Calculated properties

Formula	Space group	Case	Method	Remark	²⁹Si isotropic hf coupling (A_xx + A_yy + A_zz)/3 [MHz]	A_dip(²⁹Si) (A∥ = A_iso + 2A_dip) [MHz]
4H-silicon carbide	#186	F_{C} defect, 4H polytype, charge +2, spin 1/2, on the quasi-cubic site of C, about Cs symmetry, nucleus: Si with 4 C at 1.88 to 1.92 Å, 2.9 Å from the atom with the most spin, mean of 2 alike	HSE06 hybrid DFT	this charge is never the stable one; the isotropic part lacks core polarization	-16.6	-0.77
diamond cubic Si	Fd-3m	C on Si's site next to S on Si's site, charge +1, spin 1/2, about C3v symmetry, nucleus: Si with 4 Si at 2.34 to 2.41 Å, 3.75 Å from the atom with the most spin, mean of 6 alike	PBEsol on HSE06 geometries	sensitive to the k-mesh; the isotropic part lacks core polarization	-5.87	-1.11
zinc-blende Si0.5Ge0.5	-	H_{i} defect, an ordered alloy, charge 0, spin 1/2, about C3v symmetry, nucleus: Si with 4 Ge at 2.40 to 2.42 Å, 2.41 Å from the atom with the most spin, mean of 3 alike	r2SCAN on HSE06 geometries	this charge is never the stable one; probably depends on the cell's size; sensitive to the k-mesh; the isotropic part lacks core polarization	-2.77	-2.23
alpha-quartz silica	#154	V_{O} defect, charge +1, spin 1/2, about C1 symmetry, nucleus: Si with 4 O at 1.58 to 1.82 Å, part of the defect, 4.45 Å from the atom with the most spin	HSE06 hybrid DFT	this charge is never the stable one; the isotropic part lacks core polarization	0.11	-0.27
β-silicon nitride	-	As_{Si} defect, charge 0, spin 1/2, about Cs symmetry, nucleus: Si with 4 N at 1.73 Å, 3.13 Å from the atom with the most spin	DD-PBE0 on HSE06 geometries	this charge is never the stable one; the isotropic part lacks core polarization	-17.6	-1.51
disilicon dinitride oxide	#36	Fe_{Si} defect, charge +1, spin 3/2, about C1 symmetry, nucleus: Si with 1 O at 1.61 Å and 3 N at 1.71 to 1.76 Å, 3.14 Å from the atom with the most spin	PBEsol on HSE06 geometries	the ground state is unsure; the isotropic part lacks core polarization	-6.17	-0.82